non-crystalline Sc₂O₃, one Ne atom, at rest in the deepest energy well of a single cell, centered 2.08 Å from the closest atom of the undisturbed matrix, with a closest contact of 2.56 Å between Ne and O / r²SCAN+rVV10 (remark: a learned potential made the glass; bonds of the glass change) / atoms-in-molecules (AIM) charge on neon -0.06 e / greatest distance moved by any atom of the glass 0.99 Å / strain energy of the glass network 0.14 eV / residual network strain energy once the penetrant is removed 0.08 eV